Calculated properties

Compound	Symmetry	System	Method	Remark	Result
BaBiCu	P63/mmc	-	r2SCAN + spin-orbit coupling	The undoped crystal's own electrons and holes change the coefficient by 10 μV/K or more up to 10²⁰ per cm³ at 300 K, up to 10²⁰ at 600 K and up to 10²⁰ at 900 K, and the second set's often at heavier doping and lower temperature too. Those values, of which some even have their sign reversed, hang on the overlap, and on giving electrons and holes the same relaxation time. r2SCAN can close a real gap	σ/τ at zero doping and T = 300 K 13 ×10¹⁸ per Ω m s; σ/τ at zero doping and T = 600 K 15 ×10¹⁸ per Ω m s; σ/τ at zero doping and T = 900 K 19 ×10¹⁸ per Ω m s
I4Tl2Zn	P21	-	r2SCAN+rVV10 and r2SCAN	signs depend on the cell's orientation	piezoelectric tensor component e34 -0.02 C/m²; piezoelectric tensor component e36 0.01 C/m²
Li16N8Nb2O	R-3	calculated at 600 K	DFT (r2SCAN)	-	frequency ω at which the normalized cumulative κL of 100 nm grains reaches 50% 98 1/cm; frequency ω at which the normalized cumulative κL of 100 nm grains reaches 90% 259 1/cm
CdSeTe4Zn4	Imm2	-	HSE06 + spin-orbit coupling	-	S_undoped(900 K) with DOS scattering -990 μV K⁻¹
columbite copper(II) niobate	-	-	DFT (r2SCAN)	-	average linear thermal expansion coefficient at 300 K 6.3 ppm/K; average linear CTE (300–1000 K) 7.3 ppm/K; fully quasi-harmonic thermal expansion coefficient at 300 K 6.7 ppm/K; average Gruneisen parameter at 300 K 0.87; thermal pressure coefficient at 300 K 2.4 MPa/K; relative volume increase due to zero-point motion 0.52 % of volume
Rb2S3 (dirubidium trisulfide)	Cmc21	calculated at 300 K	r2SCAN+rVV10	-	size of cubic forces relative to harmonic forces in per cent for classical thermal motion 25; percent of heat-carrying phonon scattering due to four-phonon processes 11; 100 × κC/(κP + κC) 13
AsErOZn	P4/nmm	mobile holes (h⁺)	r2SCAN + spin-orbit coupling	-	thermopower S with 1e+18 carriers/cm³ at 600 K 662 μV K⁻¹; thermopower S with 1e+19 carriers/cm³ at 600 K 464 μV K⁻¹; thermopower S with 1e+20 carriers/cm³ at 600 K 275 μV K⁻¹; thermopower S with 1e+21 carriers/cm³ at 600 K 104 μV K⁻¹
BiHf2InNi2	I-42d	-	DFT (r2SCAN)	-	Hf phonon band center 120 1/cm; Ni phonon band center 203 1/cm; In phonon band center 145 1/cm; Bi phonon band center 114 1/cm
Ca2N4SrW	Pbca	-	DFT (r2SCAN)	-	E_above_hull 0.0 meV atom⁻¹; atomisation energy per atom 5.39 eV per atom; theoretical density 5.08 g/cm^3; formation energy per atom including spin-orbit coupling -1.248 eV per atom
Ba6AsP3	R3	-	r2SCAN+rVV10 and r2SCAN	signs depend on the cell's orientation	piezoelectric tensor component e11 -0.02 C/m²; piezoelectric tensor component e14 0.00 C/m²; piezoelectric tensor component e15 0.05 C/m²; piezoelectric tensor component e22 0.00 C/m²; piezoelectric tensor component e31 0.01 C/m²; piezoelectric tensor component e33 0.12 C/m²
Ca2NH (dicalcium nitride hydride)	Fd-3m	calculated at 300 K	DFT (r2SCAN)	-	cutoff frequency for 50% of the phonon heat transport 75 1/cm; cutoff frequency for 90% of the phonon heat transport 203 1/cm
TbPO4	I41/amd	electrons	hybrid DFT (HSE06)	-	thermopower S with 1e+18 carriers/cm³ at 600 K -759 μV K⁻¹; thermopower S with 1e+19 carriers/cm³ at 600 K -561 μV K⁻¹; thermopower S with 1e+20 carriers/cm³ at 600 K -364 μV K⁻¹; thermopower S with 1e+21 carriers/cm³ at 600 K -177 μV K⁻¹
F6InVZn	C2	-	r2SCAN+U and HSE06	-	wavenumber of the most intense infrared band 501 1/cm; integrated IR intensity (strongest peak) 507 km/mol; infrared intensity sum 2683 km/mol; wavenumber of the highest-lying longitudinal polar phonon 581 1/cm
P2Ru2Sr	I4/mmm	-	DFT (r2SCAN)	-	temperature coefficient of resistivity at 300 K 0.38 % per K; ρ(77 K) 3.5 micro-ohm cm; electrical resistivity ρ at 300 K of a 8 nm wire oriented along the most favourable of the three axes 43 micro-ohm cm; current-weighted average electron MFP ⟨ℓ⟩ at 300 K 9.3 nm; τ_Drude (300 K) 15 fs; Wiedemann–Franz electronic thermal conductivity at 300 K 32 W/(m K)
O9Sr4Ta2	P63/m	mobile holes (h⁺)	r2SCAN + spin-orbit coupling	The holes are so heavy that they may hop rather than move in bands, which the calculation assumes	max. power factor/τ (T = 300 K) 8.8 ×10¹⁰ W/(m K² s); max. power factor/τ (T = 600 K) 8.1 ×10¹⁰ W/(m K² s); max. power factor/τ (T = 900 K) 7.8 ×10¹⁰ W/(m K² s)
InMgO4Rh	P4122	calculated at 600 K	DFT (r2SCAN)	-	lattice thermal conductivity along the a axis 9.9 W/(m K); lattice thermal conductivity along [010] 9.9 W/(m K); lattice thermal conductivity κl in the c direction 12 W/(m K)